Simulation summary

N on O's site in amorphous InGaZnO4 (charge +1, as N bonded to an O, with O bonded to Zn at 1.98 Å, In at 2.17 Å, and N bonded to Ga at 1.93 Å, Zn at 2.03 Å, In at 2.25 Å) was studied in r2SCAN (remark: a learned potential made the glass), where its bond length d(O-N) equals 1.532 Å, its highest harmonic wavenumber of the defect with the host atoms frozen equals 745 cm⁻¹, its atoms-in-molecules (AIM) charge on that oxygen atom equals -0.90 e and its atoms-in-molecules (AIM) charge on that nitrogen atom equals -0.87 e.